Q: What does r2SCAN+rVV10 give for a freestanding ZrO<sub>2</sub> membrane with (011) faces and 8 cation layers, derived from the polar oIII polymorph (Pca2_1) (bare slab, polar direction along c) (remark: not checked against measurements; it may have no barrier to the lower form; only metastable)?
A: The polar displacement in the film's middle as a share of the bulk's (along the bulk's direction) is 48 %, the polar displacement of the cations relative to the anions in the film's middle (in-plane magnitude) is 0.147 Å and the polar displacement of the cations relative to the anions in the film's middle (toward the positive face) is 0.052 Å.